With r2SCAN meta-GGA, we obtain for wurtzite GaN with Nd on 16.7% of the cation sites (stress-free, one quasi-random Ga40Nd8N48 cell, uniform polarization reversal through the layered hexagonal structure) (remark: the same calculation in r2SCAN+rVV10 missed its lab check; real films switch at far lower fields) a homogeneous-switching coercive field from the path's steepest slope, forward of 32.2 MV/cm and an intrinsic switching field from the maximum slope of the energy path, backward of 31.9 MV/cm. With DFT (PBEsol), we obtain for polar orthorhombic (Pca21) Hf<sub>0.5</sub>Zr<sub>0.5</sub>O<sub>2</sub> with Al on 12.5% of the cation sites and F on 6.25% of the anion sites (stress-free, single Hf<sub>14</sub>Zr<sub>14</sub>Al<sub>4</sub>O<sub>60</sub>F<sub>4</sub> special quasirandom structure, collective polarization reversal through the Pbcm intermediate with oxygen crossing the cation planes) (remark: the same calculation in r2SCAN+rVV10 missed its lab check; a more distorted form of the stress-free polar phase is lower; real films switch at far lower fields) a homogeneous-switching coercive field from the path's steepest slope, forward of 20.7 MV/cm and an intrinsic switching field from the maximum slope of the energy path, backward of 15.7 MV/cm.